Q: What does rev-vdW-DF2 give for F ingress at the Si-terminated (111) face of CoSi₂ (2.0 F atoms/nm², from its most stable site up to 2.58 Å deep to that 2.58 to 5.16 Å deep) (remark: not checked against measurements; the thin clean slab is slightly more stable with its upper planes slid)?
A: The overall barrier (without zero-point energy) is 0.59 eV, the zero-point correction to the barrier is -0.01 eV and the rate prefactor (300 °C) is 4.5e+12 s⁻¹.

Q: What does transition-state theory on HSE06-D3(BJ)//r2SCAN+rVV10 give for the reaction O-H* + GaEt3 → O-GaEt2* + C2H6 (first ligand exchange) on hydroxylated bixbyite In₂O₃(111) with 3.4×10¹⁴ cm⁻² bridging OH groups (1.78 nm² cell) (remark: r2SCAN+rVV10 missed its lab check on barriers)?
A: The log10 of the rate constant of crossing the barrier in s⁻¹ (from the adsorbed state, 100 °C) is 0.7, the log10 of the rate constant of crossing the barrier in s⁻¹ (from the adsorbed state, 200 °C) is 3.2, the log10 of the rate constant of crossing the barrier in s⁻¹ (from the adsorbed state, 300 °C) is 4.8 and the log10 of the rate constant of crossing the barrier in s⁻¹ (from the adsorbed state, 400 °C) is 5.9.

Task: estimate the harmonic transition-state theory on RPBE//rev-vdW-DF2 result for the reaction RuH(PF3)* → RuH* + PF3* on Ru(0001) (remark: a bond is so stretched that an adsorbate may be little more than its pieces; a ligand is bound by another atom than usual; the barrier may be far too high, as the path may not begin at the reactant's lowest pose; the path may not begin at the reactant's pose; the saddle is mainly another motion than the bond's breaking).
Answer: log10 of the forward rate constant in s⁻¹ (200 °C) 7.5, log10 of the forward rate constant in s⁻¹ (300 °C) 8.4 and log10 of the forward rate constant in s⁻¹ (400 °C) 9.0

Q: What does transition-state theory on PBE0-D3(BJ) give for the gas-phase reaction SnI4 + H2O → SnI3(OH) + HI (remark: not checked against measurements; the saddle lies below the separated products; the barrier from the reactants' complex may be much higher)?
A: The log10 of the rate per molecule in s⁻¹ under 100 Pa of the co-reactant (200 °C) is -6.0, the log10 of the rate per molecule in s⁻¹ under 100 Pa of the co-reactant (300 °C) is -4.3 and the log10 of the rate per molecule in s⁻¹ under 100 Pa of the co-reactant (400 °C) is -3.2.

Q: What does r2SCAN+rVV10 give for wurtzite AlN with O on 6.25% of the anion sites and compensating vacancies on 2.08% of the cation sites ((0001) film at -3% biaxial strain, Al47N45O3 cell)?
A: The effective coordination number of Al is 4.0, the mean bond length of Al is 1.855 Å, the effective coordination number of N is 4.0, the mean bond length of N is 1.858 Å, the effective coordination number of O is 3.0 and the mean bond length of O is 1.801 Å.

Task: estimate the harmonic transition-state theory on RPBE//rev-vdW-DF2 result for the reaction Ti(N(CH3)2)2(NH3)* → Ti(N(CH3)2)(NH3)* + N(CH3)2* on N/Ti-terminated TiN(100) (remark: a lower path, on which other bonds change too, may exist).
Answer: log10 of the forward rate constant in s⁻¹ (200 °C) -3.7, log10 of the forward rate constant in s⁻¹ (300 °C) -0.7, log10 of the forward rate constant in s⁻¹ (400 °C) 1.3 and log10 of the backward rate constant in s⁻¹ (300 °C, per site at unit coverages) 6.7

Q: What does r2SCAN give for monoclinic β-Ga₂O₃ (C2/m) with 1.67% of the Ga atoms replaced by Hf (6.3×10²⁰ cm⁻³) (periodic array of neutral dopants, site beside 6 O, at the undoped r2SCAN lattice) (remark: not checked against measurements)?
A: The mean linear lattice strain if the cell were freed is 0.292 %, the lattice strain along a if the cell were freed is 0.351 %, the lattice strain along b if the cell were freed is 0.278 %, the lattice strain normal to a and b if the cell were freed is 0.248 %, the linear lattice strain per dopant density is 4.61 Å³ and the calculated change in the band gap from the dopants' lattice strain alone is -0.070 eV.

Q: What does LC-ωPBE-D3(BJ)/SMD//B3LYP-D4 give for the aqueous cleavage of the Ti-N bond of Ti(OH)3-NHTi(OH)3 (a cluster model of the oxidised surface of a nitride of Ti) by acetic acid (3 further explicit waters, etchant at 1 mol/L, a path on which the metal first binds the new group) (remark: this method missed its lab check; includes the metal's uptake of water; the metal may hold too few waters; forms with a further bridge, which can be much lower, were left out)?
A: The Gibbs energy of the reactant complex relative to the separated reactants (25 °C) is -11.9 kJ/mol, the Gibbs energy of the first transition state relative to the separated reactants (Ti-O forms, 25 °C) is 1.7 kJ/mol, the Gibbs energy of the intermediate relative to the separated reactants (with the bond whole and a new group other than water on the metal, 25 °C) is -21.3 kJ/mol, the Gibbs energy of the second transition state relative to the separated reactants (Ti-N breaks, 25 °C) is 4.2 kJ/mol and the Gibbs energy of the product complex relative to the separated reactants (25 °C) is -70.6 kJ/mol.

Task: estimate the r2SCAN result for the (110) face of gallium monophosphide in F-43m, no. 216 (19.3 Å slab, relaxed in the 1×1 cell, cut between atomic planes 1.93 Å apart, with Ga and P outermost on both sides, for the outermost P atom).
Answer: outward displacement from the bulk site 0.20 Å, lateral displacement from the bulk site 0.13 Å, Bader charge -0.79 e and shortest P-Ga distance 2.317 Å

Q: What does PBEsol on HSE06 geometries give for a Si dangling bond (backed by three O) (charge 0; spin moment 1 μB; 3.6 Å into the amorphous SiO2 from the interface; nearest its centre are Si at 0.0 Å, O at 1.6 Å and O at 1.6 Å) in a stack of SiO2 on Si(001) under 1.5% biaxial tension (remark: atoms' shifts narrowly missed their lab check; one small model of the interface)?
A: The initial-state O 1s binding-energy shift caused by the defect (one atom 3.6 Å from the defect's centre) is 0.01 eV, the initial-state O 1s binding-energy shift caused by the defect (one atom 3.9 Å from the defect's centre) is 0.01 eV, the initial-state O 1s binding-energy shift caused by the defect (one atom 4.0 Å from the defect's centre) is 0.00 eV, the initial-state O 1s binding-energy shift caused by the defect (mean over 4 atoms 4.1 Å from the defect's centre) is 0.01 eV and the initial-state O 1s binding-energy shift caused by the defect (mean over 2 atoms 4.2 Å from the defect's centre) is 0.01 eV.

Q: What does harmonic transition-state theory on rev-vdW-DF2 give for the reaction Ir(EtCp)(cod)* → Ir(cyclo[C(CHCH3)CHCHCHCH])(cod)* + H* on Al/Ir-terminated IrAl(110) (cod: 1,5-cyclooctadiene) (remark: this method missed its lab check on barriers)?
A: The log10 of the forward rate constant in s⁻¹ (200 °C) is 5.7, the log10 of the forward rate constant in s⁻¹ (300 °C) is 6.9, the log10 of the forward rate constant in s⁻¹ (400 °C) is 7.8, the log10 of the backward rate constant in s⁻¹ (300 °C, per site at unit coverages) is -6.1 and the log10 of the reaction probability per collision from the gas (300 °C) is -2.7.

Q: What does HSE06 ΔSCF on r2SCAN+rVV10 geometries give for a C atom (bonded to 2 H, C and S) of intact adsorbed EtSH on hydroxylated m-HfO₂(-111) slab with 2.3 singly coordinated and 2.3 bridge-bonded OH groups per nm² of surface (coverage 0.76 per nm²) (remark: its lab check passed, but had no case like this)?
A: The core-level C 1s binding energy (from the vacuum level of the adsorbate-free surface, calibrated to one measured line) is 290.50 eV.

Task: estimate the r2SCAN-D4//ωB97X-D3(BJ) result for the product complex of the gas-phase ligand exchange MoCl4 + Al(CH3)3 → Mo(CH3)Cl3 + Al(CH3)2Cl (triplet) (remark: not checked against measurements).
Answer: enthalpy at 298 K relative to the separated reactants -139.6 kJ/mol

Q: What does r2SCAN give for the F-43m InP host with sulfur incorporated at 1.56% of the phosphorus lattice positions (3.1×10²⁰ cm⁻³) (periodic array of neutral dopants, at the undoped r2SCAN+rVV10 lattice, no spin-orbit coupling) (remark: the same calculation in HSE06 missed its lab check; the sampled k-points may miss some valleys)?
A: The optical effective mass of the electrons is 0.262 m_e and the unscreened plasma energy is 1.27 eV.

Task: estimate the ωB97X-D3(BJ) result for the gas-phase oxidative addition MoCp(CO)(NO) + H2 → MoH2Cp(CO)(NO).
Answer: H-H distance (reacting bond in the second reactant) 0.76 Å and H-H Mayer bond order (reacting bond in the second reactant) 1.00

Task: estimate the r2SCAN+rVV10//rev-vdW-DF2 result for the dissociation of Rh(CH₃CH(CH₂)CH₃)F₂* into RhF₂* and CH₃CH(CH₂)CH₃* on Al/Rh-terminated RhAl(110) (remark: the same calculation in rev-vdW-DF2 missed its lab check; no saddle, as the path falls straight to the products).
Answer: energy of the proposed path's top above the adsorbed reactant 0.89 eV

Q: What does r2SCAN + T-matrix and Boltzmann transport give for the B_Sb defect in B3 aluminium antimonide (charge -2, no free-carrier scattering, 1e20 defects/cm³) (remark: this method missed its lab check on dopants that give free carriers; the defect's scattering is probably a little low)?
A: The reduction of the lattice thermal conductivity at 300 K is 59 % and the added thermal resistivity at 300 K is 23 m K/kW.

Task: estimate the RPBE//rev-vdW-DF2 result for HCHO adsorbate on Mo₃Si(110), Si-terminated (remark: the same calculation in rev-vdW-DF2 missed its lab check).
Answer: adsorption energy (negative if bound) -0.66 eV and formation energy (against CH4(g), H2O(g) and H2(g)) 1.71 eV

Q: What does RPBE//rev-vdW-DF2 give for the decomposition of surface-bound SiHN(CH₃)₂ to surface-bound SiN(CH₃)₂ and hydrogen adatom on W(110) (remark: not checked against measurements)?
A: The reaction energy (each species adsorbed separately) is -0.93 eV.

Q: What does detailed balance with unit sticking on rev-vdW-DF2 give for SiFI3 adsorbed on Mo/Si-terminated tetragonal MoSi2(110) (remark: this method missed its lab check on binding energies)?
A: The log10 of the desorption rate constant in s⁻¹ (200 °C) is -15.2, the log10 of the desorption rate constant in s⁻¹ (300 °C) is -9.6 and the log10 of the desorption rate constant in s⁻¹ (400 °C) is -5.7.

Q: What does r2SCAN+rVV10 give for a Si atom (in H8NSi3; bonded to 3 H and N; Si-N 1.70 Å) of reacted trisilylamine (split into H8NSi3 (on Si) and H (on Si)) on clean Si(100)-p(2×2) with buckled dimers (coverage 0.85 per nm²) (remark: other products may be lower)?
A: The shortest bond length Si-H is 1.48 Å, the longest bond length Si-H is 1.57 Å and the height above the adsorbate-free surface's top heavy atom is 1.9 Å.

Task: estimate the TASK result for interstitial hydrogen near the 4H-SiC(1-100)/SiO₂ interface (0.1 Å into the 4H-SiC from interface 1, bonded to 1 O at charge +1, bonded to 1 O at charge -1) (remark: one site in one model; its depth differs with its charge; the same calculation in HSE06 missed its lab check).
Answer: transition level above valence band of 4H-SiC (+1/0) 1.43 eV

Q: What does HSE06 on r2SCAN geometries give for the Al recoil in aluminum(III) oxide (corundum structure, bonded to 6 O, 190-atom cell at 0 K, kicked about 3° off the line of one of its bonds, away from that neighbour, 14° from pointing at a bonded neighbour, 61° from the c axis, on a line that passes 0.5 Å from the O atom 1.9 Å ahead, one trajectory after a recoil of 29.7 eV) (remark: not checked against measurements)?
A: The energy stored in the relaxed damage is 11.23 eV.

Q: What does r2SCAN+rVV10 give for a free-standing (11-20) film of 10 cation layers cut from wurtzite (P63mc) GaN (with 4 H2O taken up on each face per 29 Å² cell) (remark: not checked against measurements)?
A: The mean bond length in cation layer 1 (counted from the surface, mean of both faces) is 1.889 Å, the mean bond length in cation layer 2 (counted from the surface, mean of both faces) is 1.920 Å, the mean bond length in cation layer 3 (counted from the surface, mean of both faces) is 1.947 Å, the mean bond length in cation layer 4 (counted from the surface, mean of both faces) is 1.948 Å and the mean bond length in cation layer 5 (counted from the surface, mean of both faces) is 1.948 Å.